{"formula": "Si(100)-p(2×2) (clean, buckled dimers)", "case": "Cl atom (bonded to S, and to Si of the surface; one of 2 alike) of intact adsorbed SOCl2, adsorbate coverage of 0.85 per nm²", "xc": "r2SCAN+rVV10", "remark": "at best metastable, as a reacted form is lower; a bond of the surface opens", "length of the Cl–S bond [Å]": 2.46, "Cl(adsorbate)-Si(surface) bond distance [Å]": 2.18, "vertical offset Δz from the highest non-H atom of the pre-adsorption surface [Å]": 1.8}